Simulation summary

- alpha-quartz O2Si: WC (remark: doubtful: it includes the strain energy of another functional's geometry) ΔEf -2.70 eV per atom; vs experiment: formation enthalpy = -910.94 kJ/mol, or -3.1471 eV/atom (alpha quartz)
- ordered Ta0.5Nb0.5Tc in Fm-3m: r²SCAN (remark: doubtful) density of states N(E) averaged over approximately EF ± 0.2 eV 0.287 states/eV per atom
- Mg2NiSn2Zn in R3m: LDA (remark: doubtful: it includes the strain energy of another functional's geometry) ΔEf -0.17 eV per atom
- rhombohedral CsGeBr3 in R3m, (11-20) surface, 4.0 Å film: SevenNet-0 (machine-learned potential) surface energy σ 0.06 J m-2
- Co9Ta2W in R-3m: PBEsol cell parameter a 5.064 Å, lattice parameter c 18.43 Å, ρ_calc 13.10 g/cm3, ⟨dNN⟩ 2.454 Å, separation of the closest pair of atoms 2.409 Å
- α-Sn (001), slab thickness 13.1 Å, H-passivated: PBE+D3(BJ) valence band maximum below the vacuum level 4.52 eV
- Sn3S4TeSe in P3m1: PBE+D3 calculated band gap 0.00 eV
- BiLi2NbO6 (11-20) in R-3, 5.1 Å slab: LDA conduction band minimum below the vacuum level 5.79 eV